DFT results

DLPNO-CCSD(T)/CBS//B3LYP-D4 plus ωB97M-V/SMD solvation predicts that the aqueous cleavage of the In-N bond of [In(OH)3-NH2]⁻ (a cluster model of InN in an alkali) by OH⁻ (3 further explicit waters, etchant at 1 mol/L, hydrolysis) (remark: this method missed its lab check; the change with temperature is unreliable; continuum solvation is poor at so high a charge; the metal has fewer neighbors than in many solids, so may react far more easily than its film; the metal may hold too few waters; ωB97M-V's barriers on metals are below measured ones) has a log10 k (Eyring, per bond, k in s⁻¹, 80 °C, 1 M etchant) of 9.9.
PBEsol ΔSCF on r2SCAN+rVV10 geometries gives a surface O atom (bonded to 2 Si; 1.6 Å below the surface's top heavy atom; one of 17 alike) of dehydrated a-SiO2 (strained, exposed Si sites, 1.4 free OH nm⁻²) (remark: its lab check passed, but had no case like this; one small patch, and a learned potential made the glass; the surface is metastable, as it has a lower form) an O 1s binding energy (referenced to the vacuum level, calibrated to one measured line) of 537.92 eV and a XPS chemical shift of O 1s from the substrate component of -0.25 eV.
RPBE//rev-vdW-DF2 gives the reaction CH2NH2* → CHNH2* + H* on Ni-terminated δ-Ni2Si(100) (axes b < a < c) (remark: not checked against measurements) a reaction energy with each species adsorbed separately of 0.45 eV.
optB88-vdW//rev-vdW-DF2 predicts that CH3CHC(O)CHC* → CH3CC(O)CHC* + H* on Ru(0001) (remark: not checked against measurements) has a reaction energy with each species adsorbed separately of 0.30 eV.
HSE06 on r2SCAN geometries gives an O atom (bonded to 1 In, 2 Ga and 1 Zn; 3.66 Å from the defect) at an O vacancy (charge +2; the missing O was bonded to 2 In and 2 Zn; nearest metals Zn at 2.1 Å, In at 2.3 Å, In at 2.4 Å, Zn at 2.6 Å and Ga at 3.2 Å) in amorphous InGaZnO4 (remark: such values missed their lab check; a learned potential made the glass) a nuclear quadrupole coupling constant C_Q of ¹⁷O of 3.29 MHz.
r2SCAN + a Boltzmann size-effect model predicts that CaNi2Si2 (I4/mmm) (single-crystalline, (001) top surface, in-plane current with I ⟂ [100], specularity parameter p = 0 at all surfaces) (remark: not checked against measurements; its bulk resistivity comes from a calculation that missed its lab check) has an electrical resistivity as a 5 nm thin film at 295 K of 19.7 μΩ-cm, an electrical resistivity as a 10 nm thin film at 295 K of 17.0 μΩ-cm and an electrical resistivity as a 20 nm thin film at 295 K of 15.3 μΩ-cm.
HSE06 + Boltzmann transport with a constant mean free path predicts that Li5Sn2 (R-3m) (crystal structure from r2SCAN) (remark: not checked against measurements) has a transverse Lorentz-force magnetoresistance Δρ/ρ (mean over three axes, B × MFP = 100 T nm) of 0.45 %, a transverse Lorentz-force magnetoresistance Δρ/ρ (mean over three axes, B × MFP = 1000 T nm) of 18 %, a three-axis-averaged longitudinal orbital magnetoresistance at Bλ = 100 T·nm of 0.34 % and a three-axis-averaged longitudinal orbital magnetoresistance at Bλ = 1000 T·nm of 15 %.
RPBE gives a Zn dopant on an Al site in L12 scandium trialuminide (Pm-3m) (remark: not checked against measurements) a relaxation volume ΔV_rel of -0.7 Å^3, a minimum dE_f/dε over defect orientations for biaxial tensile strain in the (001) plane of 2 meV/%, a biaxial strain coefficient of the defect formation energy ((001) plane, tensile positive), highest value over all orientations of 8 meV/%, a strain sensitivity of the defect formation energy under [100] uniaxial tensile stress, signed minimum over orientations of 1 meV/% and a dE_f/dε for uniaxial stress ∥ [100] (ε > 0 in tension, max. over orientations) of 5 meV/%.
HSE06 ΔSCF on r2SCAN+rVV10 geometries gives a surface Hf atom (bonded to 4 O, and to S of the adsorbate; 0.8 Å below the adsorbate-free surface's top heavy atom) beside reacted H2S (split into SH (on Hf) and H (on O)) on bare monoclinic HfO2(001) (coverage 0.95 per nm²) (remark: its lab check passed, but had no case like this; the surface is metastable, as it has a lower form; other products may be lower; less sure for a transition metal in a compound) a XPS chemical shift of Hf 4f7/2 from the substrate component of -0.23 eV.
RPBE predicts that silver (Fm-3m) (sheared along [100] on (001), cell otherwise free to relax) has a shear stress based on instantaneous area at a shear strain γ of 1.4% of 0.47 GPa, a shear stress based on instantaneous area at a shear strain γ of 3.5% of 1.16 GPa, a shear stress based on instantaneous area at a shear strain γ of 7% of 2.08 GPa, a shear stress based on instantaneous area at a shear strain γ of 8.8% of 2.34 GPa, a shear stress based on instantaneous area at a shear strain γ of 10.5% of 2.47 GPa and a shear stress based on instantaneous area at a shear strain γ of 12.2% of 2.41 GPa.
transition-state theory on HSE06-D3(BJ)//r2SCAN+rVV10 with a ωB97M-V cluster correction gives the reaction O-H* + MgCp2 → O-Mg(C5H5)* + CpH (first ligand exchange) on OH- and H-passivated Si(100)-2×1 with one of each per dimer, lined up on opposite sides of the dimer row (in-plane supercell area of 1.18 nm²) (remark: r2SCAN+rVV10 missed its lab check on barriers; a higher saddle may lie on the way) a log10 of the rate constant (s⁻¹) for reaction from the adsorbed state at 100 °C of 9.0, a log10 of the rate constant (s⁻¹) for reaction from the adsorbed state at 200 °C of 9.8, a log10 of the rate constant (s⁻¹) for reaction from the adsorbed state at 300 °C of 10.4 and a log10 of the rate constant (s⁻¹) for reaction from the adsorbed state at 400 °C of 10.8.
r2SCAN+rVV10 predicts that a full inhibitor layer of benzenethiol (bound by PhSH + OH* → C6H5S* + H2O) on amorphous Al2O3 surface with an OH density of 7.2 nm⁻² (in-plane cell area 1.11 nm², areal density of 2.7 molecules/nm²) (remark: one patch of a glass that a learned potential made; the full layer is unfavourable at 200 °C and 100 Pa; the slab has a lower form) has a diameter of the largest hole left once the weakest-bound molecule is removed of 2.9 Å, a fraction of the surface shadowed by the molecules' van der Waals spheres of 0.85, a diameter of the largest pinhole in the layer of 2.5 Å and an average height of each molecule's highest atom above the surface of 3.5 Å.
optB88-vdW//rev-vdW-DF2 predicts that the reaction Mo(C6H6)2* → Mo(cyclo[CCHCHCHCHCH])(C6H6)* + H* on Mo(110) precovered with 11.4 H per nm² (in-plane cell area 1.75 nm²) (remark: the same calculation in rev-vdW-DF2 missed its lab check on clean surfaces' barriers; the barrier may be too high, as the path starts above the reactants' lowest state) has an energy barrier for the surface reaction from the adsorbed initial state of 0.70 eV and a coverage-induced shift of the transition-state energy from its clean-surface value, both relative to the gas phase of 0.35 eV.
DFT (r2SCAN) gives an O atom (bonded to 2 In and 1 Ga; 3.50 Å from the defect) at an O vacancy (charge +2; the missing O was bonded to 2 In and 1 Zn; nearest metals In at 2.2 Å, Zn at 2.4 Å, In at 2.4 Å, In at 3.1 Å and Zn at 3.2 Å) in amorphous In-Ga-Zn oxide (In:Ga:Zn = 2:1:1) (remark: such values missed their lab check; a learned potential made the glass) a nuclear quadrupole coupling constant C_Q of ¹⁷O of 5.72 MHz and a η_Q of 0.39.
DFT (r2SCAN) gives a Si dangling bond (backed by three Si, a model of the Pb1 centre) with N in place of the Si near the interface of SiO2 on Si(001) (0.7 Å into the Si from interface 2) (remark: one site in one model; one charge is only metastable; the same calculation in HSE06 missed its lab check) a trap energy E_T − E_V for the 0/-2 transition, referenced to the Si valence band of 1.39 eV.
CCSD(T)//PBE0-D3(BJ) predicts that the gas-phase reaction GeMe3(iBu) → GeHMe3 + Me2C=CH2 (remark: not checked against measurements) has a molar enthalpy of reaction, Δ_rH_m, at 298 K of 96.8 kJ/mol.
r2SCAN with semicore states gives an O atom (bonded to 4 Zn at 1.91 to 2.03 Å) in amorphous oxide with a metal composition of In:Ga:Zn = 1:1:4 (non-defective cell, melt-quench realization 3) (remark: such values missed their lab check; a learned potential made the glass) a nuclear quadrupole coupling constant C_Q of ¹⁷O of 1.97 MHz.
DFT (LDA) gives In-doped wurtzite GaN with In on 33.3% of cation sites ((0001)-oriented film at -2% epitaxial strain, biaxial, one Ga32In16N48 special quasirandom structure, uniform switching through the hexagonal layered (h-BN-type) phase) (remark: not checked against measurements) a ferroelectric switching barrier of 613.7 meV per formula unit, an energy difference between the reversed and initial states at fixed dopant positions of 0.1 meV per formula unit and a spontaneous polarization P_s (half the switched charge along c) of 135.3 μC/cm2.
rev-vdW-DF2 with HSE06 band edges predicts that a C dopant on a Ga site in corundum-type gallium oxide (chemical potentials referenced to the elemental phases) (remark: not checked against measurements) has a formation energy with the Fermi level at midgap of 3.19 eV and a thermodynamically stable charge state at E_F = E_VBM + E_g/2 of 1 e.
r2SCAN on r2SCAN+rVV10 geometries predicts that the reaction B-C + H2 → B-H + H-C of one molecule with one B-C bond in amorphous SiBCN network in which 8% of the atoms are hydrogen (simulation cell Si28B24N54C8H10) (for cleavage of one typical 1.57 Å bond between the attacked B center with 2 N and 1 C ligands and a leaving C shared by 2 B and 2 Si at 108, 113 and 114 degrees to that bond) (remark: not checked against measurements; the glass is a bond-switching model; this glass's gap and easiest reactions may be those of defects) has a ΔE(free molecule + empty glass → pre-reaction complex) of 0.49 eV.
PBE0-D3(BJ)//ωB97X-D3(BJ) gives the reaction AsO(OH)2(g) + e⁻ → As(OH)2(g) + O⁻(g) (remark: not checked against measurements) a thermochemical reaction threshold ΔE(0 K) of 2.20 eV.
HSE06 on r2SCAN geometries gives an O atom (bonded to 3 In and 1 Zn at 2.09 to 2.18 Å) in amorphous oxide with a metal composition of In:Ga:Zn = 3:1:2 (non-defective cell, melt-quench realization 7) (remark: such values missed their lab check; a learned potential made the glass; the sign means little, as η is near 1) a nuclear quadrupole coupling constant C_Q of ¹⁷O of -1.73 MHz.
transition-state theory on rev-vdW-DF2//r2SCAN+rVV10 gives the reaction Mo(NMe2)4 → Mo(NMe2)3* + NMe2* (Mo(NMe2)4 = tetrakis(dimethylamido)molybdenum) at a full inhibitor layer of acetylacetone (enol) (bound by Hacac → C5H7O2* + ½ H2; 2.7 per nm²) on bare W(110) (1.48 nm² cell, gas at 10 Pa) (remark: not checked against measurements; a structure isn't fully relaxed; from a constrained structure, not a true saddle; its electronic state is in doubt; the inhibitors move aside, over an unknown barrier; with estimated vibrations) a log10 of the forward rate constant from the adsorbed state (s⁻¹) at 250 °C of -47.4.
ωB97M-V/C-PCM//B3LYP-D4 gives neutral hydrolysis of the Si–C bond of the SiC or SiCO model cluster Si(OH)3-CH2SiH3 in water (1 further explicit water, in pure water, an alternative to the lowest path found, dissociative path) (remark: this method missed its lab check; rough, as a constrained structure stands in for a saddle) a Gibbs free energy of activation ΔG‡ at 25 °C for the greatest climb from the reactants or any previously reached minimum of 223.1 kJ/mol.